ordered Cd0.5Hg0.5Se in R3m, no. 160, -3% (0001) biaxial strain / DFT (LDA) / strain energy E_s 13.02 meV/atom / half-trace of the in-plane stress tensor (compression negative) -2.448 GPa
Co1 Fe2 Ni1 in Pmmm, no. 47, -2% (001) biaxial strain / DFT (LDA) (remark: doubtful) / strain energy E_s 14.58 meV/atom
MgS in P63mc, +2.4% biaxial strain in the (0001) plane / PET-OMAD-S+D3(BJ) (machine-learned potential) / strain energy E_s 6.743 meV/atom / half-trace of the in-plane stress tensor (compression negative) 2.032 GPa
beta-Ge3N4 in P63/m, no. 176, -3.6% (0001) biaxial strain / DFT-r2SCAN / strain energy E_s 44.87 meV/atom / half-trace of the in-plane stress tensor (compression negative) -16.57 GPa
ordered W0.75Mo0.25O3 in P4, no. 75, -3.6% (100) biaxial strain / DFT-PBEsol / strain energy E_s 26.29 meV/atom / half-trace of the in-plane stress tensor (compression negative) -9.460 GPa
Mg2 O6 Si1 Ti1 in R3, no. 146, +1% uniaxial strain parallel to [0001] / DFT (LDA) / strain energy E_s 0.863 meV/atom / uniaxial stress σ (positive in tension) 2.856 GPa
As1 Mg1 P1 Si1 in R3m, no. 160, (0001)-plane biaxial strain: +3%, cell clamped out of plane / LAK (remark: doubtful) / strain energy E_s 17.07 meV/atom
8H-ZnS, +1% (10-10) biaxial strain / PET-MAD-S 1.6 (machine-learned potential) / strain energy E_s 1.714 meV/atom / half-trace of the in-plane stress tensor (compression negative) 1.361 GPa
rock-salt TiN in Fm-3m, -4.5% biaxial strain in the (001) plane, other dimensions held / MEAM (force field) / strain energy E_s 102.4 meV/atom / half-trace of the in-plane stress tensor (compression negative) -43.17 GPa
CoPtNi in Imm2, -2% biaxial strain in the (001) plane / MACE-MPA-0 (machine-learned potential) / strain energy E_s 12.72 meV/atom / half-trace of the in-plane stress tensor (compression negative) -8.067 GPa
Ca2 Cu6 P5 in I4/mmm, no. 139, (001)-plane biaxial strain: +2%, cell clamped out of plane / PET-OMat-S (machine-learned potential) / strain energy E_s 7.447 meV/atom / half-trace of the in-plane stress tensor (compression negative) 3.751 GPa
Hf2 O8 Ti1 W1 in Pmmm, no. 47, +0.8% uniaxial strain parallel to [100] / MACE-MPA-0 (machine-learned potential) / strain energy E_s 0.657 meV/atom / uniaxial stress σ (positive in tension) 2.145 GPa